DFT results

Task: estimate the HSE06 result for VAg₂LiS₃Se [Cm, no. 8] (remark: doubtful: it includes the strain energy of another functional's geometry).
Answer: energy of mixing from Ag3VS3Se and Li3VS3Se in the R3m structure -12.52 meV/atom

Q: What does HSEsol give for Li2AgVS3Se [Cm] (remark: doubtful: it includes the strain energy of another functional's geometry)?
A: The energy of mixing from Ag3VS3Se and Li3VS3Se in the R3m structure is -13.16 meV/atom.